First-principles data

| formula | symmetry | case | functional | remark | result |
|---|---|---|---|---|---|
| FeRuAu$_2$O$_8$ | I$\bar{4}$, No. 82 | - | GGA-PBEsol | - | calculated E$_{gap}$ 0.00 eV |
| Pt7Al | Fm-3m | +3% uniaxial strain along [111], other dimensions held | r2SCAN+SOC | - | calculated E$_{gap}$ 0.00 eV |
| Ta$_7$Pd$_6$ | R$\bar{3}$m, No. 166 | lattice parameters set to Ta$_7$Ag$_6$ values | v2-sregTM | - | density of states N(E) averaged over approximately E$_F$ ± 0.4 eV 0.912 states/eV per atom |
| orthorhombic bismuth selenide | Pnma, No. 62 | -0.75% [010] uniaxial strain | GFN1-xTB (tight binding) | doubtful: it relaxed to a cell whose proportions differ from the given one's by over 8% | ΔE vs. the undeformed cell 0.286 meV/atom; uniaxial stress σ (positive in tension) -0.485 GPa |
| MnFeCo16 | C2/m | - | HISS | - | density of states N(E) averaged over approximately E$_F$ ± 0.4 eV 0.172 states/eV per atom; spin polarization near E$_F$ 11.84 %; highest spin moment of any atom 3.979 Bohr magnetons |
| BaMnFeP$_2$O$_8$ | R3, No. 146 | - | CHGNet 0.3.0 (machine-learned potential) | not the ground state | lowest q = 0 optical phonon frequency ν$_{opt}$ (minus sign if imaginary) 61.76 cm^-1 |
| PbGeAs2 | I-42d | at 3 GPa | GGA-PBEsol | - | average volume per atom 23.7 Å³/atom |
| RuMn | P4/mmm, No. 123 | - | HSE | doubtful: it relaxed to a cell whose proportions differ from the given one's by over 8% | bulk modulus 141 GPa |
| Ca2PdAu3Cd2 | P3m1 | - | MACE-MPA-0 (machine-learned potential) | - | average volume per atom 22.4 Å³/atom |
| TiWMn$_4$ | F$\bar{4}$3m, No. 216 | - | RPA@r2SCAN | - | heat of formation -0.13 eV per atom |
| ordered YLiSe$_{0.75}$S$_{0.25}$Te | Pm, No. 6 | - | HSE | - | average volume per atom 26.1 Å³/atom |
| ordered Ba$_{0.5}$Ca$_{0.5}$HfO$_3$ | Pmm2, No. 25 | - | GGA-PBEsol | - | calculated minimum direct band gap 3.835 eV |
| AgAlIBr$_3$ | P1, No. 1 | - | DD-r2SCANH | - | calculated minimum direct band gap 5.695 eV |
| PtCo$_2$GeSi$_2$ | Amm2, No. 38 | - | PET-OMat-S (machine-learned potential) | - | heat of formation -0.32 eV per atom |
| V$_5$CuFe$_4$ | P4/mmm, No. 123 | - | r²SCAN | doubtful: it relaxed to a cell whose proportions differ from the given one's by over 8% | isotropic aggregate V$_P$ 5.782 km/s; polycrystalline transverse sound velocity 3.564 km/s; θ$_D$ from elastic constants 499.0 K |
| ordered Hg$_{0.5}$Zn$_{0.5}$PbSe$_{0.5}$Te$_{1.5}$ | Pmm2, No. 25 | - | GGA-PBEsol | - | heat of formation -0.16 eV per atom |